DFT results

When Ge2 Pt1 Zr1 (Pmc2_1) is calculated with GGA-PBEsol, the cell volume per atom is 17.6 A^3/atom.

When Cd1 F4 Zn1 (Cmmm) is calculated with GGA-PBEsol, the cell volume per atom is 13.3 A^3/atom.

We ran r²SCAN on C3 Mo1 N3 Nb5 (P3m1) (+0.75% (0001) biaxial strain) and found that its cell volume per atom is 10.9 A^3/atom.

We ran r²SCAN on elpasolite-type Cs2AgInF6 (+3% uniaxial deformation along [001]) and found that its cell volume per atom is 18.8 A^3/atom.